First-principles data

V-Ga compound V₂Ga₅ [P4/mbm]
functional: r2SCAN
bulk modulus: 107 GPa

MnP-type rhodium monoarsenide
functional: r2SCAN
bulk modulus: 172 GPa

Li₂Sn₂Se₃ (lithium tin selenide) [R3̄m]
functional: r2SCAN+rVV10
bulk modulus: 47 GPa

Bi₆Zn₂Ru₈O₂₇ (bismuth zinc ruthenium oxide) [C2]
functional: r2SCAN
bulk modulus: 136 GPa

Mg-Hf-Pt compound MgHfPt₂ [Fm3̄m]
functional: r2SCAN
bulk modulus: 171 GPa

PrTa₃O₉ (praseodymium tantalum oxide) [P2₁/m]
functional: r2SCAN
bulk modulus: 145 GPa

Mg₂In₂Se₅ (magnesium indium selenide) [P3̄m1]
functional: r2SCAN+rVV10
bulk modulus: 38 GPa

BaPdO₃ (barium palladium oxide) [Pm3̄m]
functional: r2SCAN
bulk modulus: 134 GPa

Mg₂HgN₂ (magnesium mercury nitride) [I4/mmm]
functional: r2SCAN
bulk modulus: 116 GPa

NaBa₃PdO₆ (sodium barium palladium oxide) [R3̄c]
functional: r2SCAN
bulk modulus: 91 GPa

Cr₂Ta₂O₁₁ (chromium tantalum oxide) [R3̄m]
functional: r2SCAN+U
bulk modulus: 40 GPa

MgCr₄S₈ (magnesium chromium sulfide) [F4̄3m]
functional: r2SCAN
bulk modulus: 65 GPa